DFT results

amorphous InGaZnO₄ generated with a cooling rate of 270 K/ps, Ga atom (bonded to 5 O at 1.87 to 2.10 Å), undefected host, quenched structure no. 7 by DFT (r2SCAN) (remark: such values missed their lab check; a learned potential made the glass) => C_Q(⁷¹Ga) -12.7 MHz, ηQ 0.14
aqueous conversion of [Co(C2H4O7P2)(H2O)4]²⁻ (octahedral, quartet, ligand bound by 2 phosphoryl O, protonated at alcohol O) to [Co(C2H4O7P2)(H2O)3]²⁻ (trigonal bipyramidal, quartet, ligand bound by 2 phosphoryl O, protonated at alcohol O), balanced by liquid water; ligand, in any protonation state: 1-hydroxyethane-1,1-diphosphonate by PBE0-D3(BJ)/SMD//B3LYP-D4 with no outer waters (remark: not checked against measurements) => ΔG° at 25 °C 8.5 kJ/mol
clean (110)-oriented NiAl surface, surface Ni atom (bonded to H, 6 Al and 4 Ni, and to Si of the adsorbate; 0.1 Å above the adsorbate-free surface's top heavy atom; one of 2 alike) beside intact adsorbed SiH2Cl2, adsorption density 1.08 nm⁻² by PBEsol ΔSCF on r2SCAN+rVV10 geometries (remark: its lab check passed, but had no case like this; partly dissociated, with a bond stretched by over 18%) => binding energy of the Ni 2p3/2 photoemission line (zero at the Fermi level, calibrated using one measured line) 853.38 eV, Ni 2p3/2 CLS relative to the substrate component 0.50 eV
hydroxylated α-Al2O3(0001), with 15.3 bridging OH per nm², reaction O-H* + SiH2(NHtBu)2 → O-SiH2(NHtBu)* + tBuNH2 (first ligand exchange), 1.37 nm² cell by rev-vdW-DF2//r2SCAN+rVV10 (remark: r2SCAN+rVV10 missed its lab check on barriers; a higher saddle may lie on the way) => forward reaction barrier from the adsorbed state 0.91 eV, ETS relative to separated reactants -0.05 eV, backward barrier from the adsorbed products 1.16 eV, overall barrier height, largest energy difference between any state and a later, higher one, counting desorption 0.91 eV
bare ruthenium(0001), reaction [C6H6N]* + AlMe3 → Me* + [C6H6N]AlMe2* (AlMe3 = trimethylaluminium) at a full inhibitor layer of aniline (bound by aniline → C6H6N* + ½ H2; 1.9 per nm²), surface cell area 1.57 nm², p = 10 Pa by transition-state theory on optB88-vdW//r2SCAN+rVV10 (remark: not checked against measurements; a higher saddle may lie on the way; from a constrained structure, not a true saddle; the product can fall back, so it assumes a further step that takes 1 s; with estimated vibrations) => log10 of the net turnover frequency in s⁻¹ at 150 °C, neglecting competing reactions -4.5, log10 of the net turnover frequency in s⁻¹ at 250 °C, neglecting competing reactions -3.8, log10 of the net turnover frequency in s⁻¹ at 350 °C, neglecting competing reactions -5.0
monoclinic hafnium(IV) oxide, lanthanum on the hafnium site (La_Hf), charge 0, spin 1/2, about C1 symmetry, nucleus: Hf with 7 O at 2.00 to 2.30 Å, 2.1 Å from the atom with the most spin by hybrid DFT (HSE06) (remark: the isotropic part lacks core polarization) => Hf-177 isotropic HFCC -23.7 MHz, axial hyperfine constant b of hafnium-177 with A∥ = a + 2b -1.11 MHz
gas-phase DEA reaction SOI₂ + e⁻ → SOI + I⁻ by CCSD(T)//ωB97X-D3(BJ) (remark: not checked against measurements) => Eth (thermochemical, 0 K) -1.94 eV
OH-terminated α-cristobalite SiO₂(101) bearing 4.9 single Si–OH groups per square nanometer, N atom (in C12H31AlN3; bonded to 2 C and Al; accepting an H bond from O) of reacted Al(NEt2)3 (turned into C12H31AlN3 (with H from the slab, on O)), adsorption density 0.61 nm⁻² by r2SCAN on r2SCAN+rVV10 geometries (remark: other products may be lower) => Bader atomic charge q(N) in the electronic ground state -1.45 e, final-state Bader charge of N, including the core-hole charge -1.28 e, gain in QTAIM electron population of the adsorbate due to the core hole (exaggerates the charge transfer) 0.13
wurtzite AlN with Sc on 16.7% of the cation sites, stress-free, one quasi-random Al40Sc8N48 cell by DFT-PBEsol (remark: the same calculation in r2SCAN+rVV10 missed its lab check) => kt² 13.8 %
the gas-phase reaction Ti(MeCp)(OMe)3 → Ti(MeCp)(OMe)2 + OMe by ωB97M(2)//PBE0-D3(BJ) (remark: not checked against measurements) => BDE_298 361.8 kJ/mol
monoclinic zirconium(IV) oxide (space group No. 14), beryllium interstitial migration, path: the lowest for long-range travel along one line, charge +2 by DFT (r2SCAN) (remark: not checked against measurements) => lowest eigenvalue of the saddle-point elastic dipole tensor relative to the orientation-averaged ground state (positive for lattice expansion) -4.9 eV, second-largest eigenvalue of the migration dipole tensor P_sad − ⟨Pgs⟩, ground state averaged over its orientations, positive sign for dilation 3.6 eV, largest eigenvalue of ΔPij = Pij(saddle) − ⟨Pij(ground state)⟩ averaged over orientations (positive for lattice expansion) 9.9 eV
monoclinic P21/c Hf₀.₅Zr₀.₅O₂ doped with 18.8% Ge on the cation sites, no applied stress, one SQS realization with cell contents Hf₁₃Zr₁₃Ge₆O₆₄ by DFT-PBEsol (remark: not checked against measurements; the polar phase is strongly distorted; the monoclinic phase is strongly distorted) => total energy difference with respect to the polar Pca2_1 polymorph -43.5 meV per formula unit
MeSH adsorbed on bare cubic TaN(100), distorted, molecular adsorption, coverage 0.65 nm⁻² by rev-vdW-DF2 (remark: the same calculation in r2SCAN+rVV10 missed its lab check; the thin slab distorts; the surface is metastable, as it has a lower form) => E_ads (negative for stable adsorption) -1.05 eV
Al segregated at the Σ5 (310)[001] symmetric tilt grain boundary in bcc Mo, most favorable segregation site, 1 solute per 0.78 nm² by DFT (r2SCAN) => shortest Al-Mo distance from the solute 2.58 Å, Al solute charge from Bader analysis 1.11 e, V_Voronoi of the Al solute 16.5 Å3
bare tungsten(110), reaction SiMe2(nOct)(NMe2) → SiC11H26N* + CH3* (SiMe2(nOct)(NMe2) = (dimethylamino)dimethyl(octyl)silane), surface cell area 1.48 nm² by rev-vdW-DF2//r2SCAN+rVV10 (remark: not checked against measurements) => energy of the adsorbed products relative to the separated reactants, with surface annealing -2.92 eV
wurtzite GaN (space group P63mc), Sr on Ga's site, net spin 1 μB at charge 0 and 0 μB at charge -1 by HISS (remark: such barriers missed their lab check, and real ones can be far lower) => Eb,n (classical, CC diagram, q = 0 before capture) 1.58 eV, nonradiative electron capture barrier in the Marcus approximation, charge state 0 before capture 1.62 eV, hole capture barrier from Marcus theory (initial charge state -1) 0.05 eV